DFT results

Compound; System; Functional; Remark; Electric quadrupole coupling constant C_Q of the O-17 nucleus [MHz]
amorphous InGaZnO4 of low density (4.75 g/cm³); "O atom (bonded to 1 In, 1 Ga and 1 Zn; 3.41 Å from the defect) at an O vacancy holding one H (charge -1; as H on metal; the missing O was bonded to 1 Ga and 2 Zn; nearest metals Ga at 1.8 Å, Zn at 2.3 Å, Zn at 2.7 Å, In at 3.1 Å and Ga at 3.8 Å)"; HSE06 on r2SCAN geometries; "such values missed their lab check; a learned potential made the glass; metals trap two of the electrons, and in HSE06 such forms are almost never as stable as charge +1"; 4.82